Al5P3Sb2 in Imm2 by LDA => orientationally averaged effective hole mass (harmonic average) 0.328 m0
Cs2PdH4 in P4_2/mnm by r2SCAN (remark: doubtful) => orientationally averaged effective hole mass (harmonic average) 8.232 m0
Li2ZnGeO4 in Pmn2_1 by r2SCAN => orientationally averaged effective hole mass (harmonic average) 1.393 m0
HgTeCl in P-1, 2D slab, 2-layer by mBEEF => orientationally averaged effective hole mass (harmonic average) 0.276 m0
ordered Sn0.8Ge0.2S0.8Se1.2 in Cm, 2D slab, 1 monolayer by r2SCAN+D3(BJ) => orientationally averaged effective hole mass (harmonic average) 0.345 m0
FrLiPo in P4/nmm by PBEsol => orientationally averaged effective hole mass (harmonic average) 0.574 m0, Hill shear modulus 8.48 GPa, Young's modulus (Voigt–Reuss–Hill average) 21.48 GPa, stiffness matrix element C11 28.97 GPa, stiffness matrix element C12 7.70 GPa
Ti2Si3C5 in Cm by optB88-vdW (remark: doubtful) => orientationally averaged effective hole mass (harmonic average) 1.879 m0
ordered In0.5Al0.5P0.5Sb0.5 in Cc by r2SCAN => orientationally averaged effective hole mass (harmonic average) 0.191 m0
Mg8S6TeSe in I-42m by WC => orientationally averaged effective hole mass (harmonic average) 0.809 m0
HgGe2S2 in R-3m by SCAN+rVV10 => orientationally averaged effective hole mass (harmonic average) 0.443 m0
In4Ga2Te3Se3 in Cm by SOGGA => orientationally averaged effective hole mass (harmonic average) 0.227 m0
ordered AlAs0.6Sb0.4 in Imm2 by optPBE-vdW => orientationally averaged effective hole mass (harmonic average) 0.318 m0
TaGaOCl4 in C2, 2D slab, 2-layer by r2SCAN+rVV10 => orientationally averaged effective hole mass (harmonic average) 0.661 m0
SrPb5Te6 in P-31m by HSE06 => orientationally averaged effective hole mass (harmonic average) 0.233 m0, mixing enthalpy with respect to P63/mmc SrTe and P63/mmc PbTe 2.710 meV/atom
Mg2AgGaSe4 in I-42m by PBEsol => orientationally averaged effective hole mass (harmonic average) 0.408 m0, max. Γ phonon freq. (computed cell) 281.7 cm^-1, median photon energy of the optical transitions 5.212 eV
MgZn5Se4Te2 in P31m by TM => orientationally averaged effective hole mass (harmonic average) 0.308 m0
NaBa2Sr2Ta3O12 in Fmmm by r2SCAN+rVV10 (remark: doubtful) => orientationally averaged effective hole mass (harmonic average) 1.109 m0
ordered Sn0.25Si0.25Ge0.5Se2 in C2 by GLLB-SC => orientationally averaged effective hole mass (harmonic average) 0.670 m0
ordered CsMgZn3As1.5P1.5 in C2 by LDA => orientationally averaged effective hole mass (harmonic average) 0.320 m0
Cu2CdSiTe4 in Fmm2 by GAM => orientationally averaged effective hole mass (harmonic average) 0.209 m0
CsPbAs in R3m by PBEsol (remark: doubtful: it relaxed to a cell whose proportions differ from the given one's by over 8%) => orientationally averaged effective hole mass (harmonic average) 0.362 m0, Hill shear modulus 12.45 GPa, Young's modulus (Voigt–Reuss–Hill average) 31.48 GPa, stiffness matrix element C11 40.28 GPa, stiffness matrix element C12 16.14 GPa
SrPb3Ti2O8 in Amm2 by r2SCAN-L => orientationally averaged effective hole mass (harmonic average) 0.473 m0
RaGa2Br6 in R3, 2D slab, 1 monolayer by mTASK (remark: doubtful) => orientationally averaged effective hole mass (harmonic average) 9.276 m0
InGaSe3 in Cmc2_1 by rVV10 => orientationally averaged effective hole mass (harmonic average) 0.570 m0, Hill shear modulus 11.32 GPa, Young's modulus (Voigt–Reuss–Hill average) 30.64 GPa, Poisson's ratio (Voigt–Reuss–Hill average) 0.353
Mg3Sn5O8 in Cmm2, 2D slab, 2-layer by rev-vdW-DF2 => orientationally averaged effective hole mass (harmonic average) 1.200 m0
Li2TlAsI6 in R-3 by LDA => orientationally averaged effective hole mass (harmonic average) 0.730 m0
AgAlSeSO8 in Cm by PBEsol (remark: doubtful) => orientationally averaged effective hole mass (harmonic average) 3.649 m0
Sr3TaNbO8 in R3m by PBEsol (remark: doubtful) => orientationally averaged effective hole mass (harmonic average) 2.163 m0
Na2BaSrB2O6 in Cm by PBEsol (remark: doubtful) => orientationally averaged effective hole mass (harmonic average) 2.272 m0
SnC7 in P-43m by r2SCAN-L => orientationally averaged effective hole mass (harmonic average) 0.371 m0, mixing enthalpy (reference states: Sn and C, both in space group Fd-3m) 1298 meV/atom
RaSr2S3 in P-3m1 by r2SCAN-L => orientationally averaged effective hole mass (harmonic average) 0.614 m0
SrPb2Te3 in C2/m by PBEsol => orientationally averaged effective hole mass (harmonic average) 0.165 m0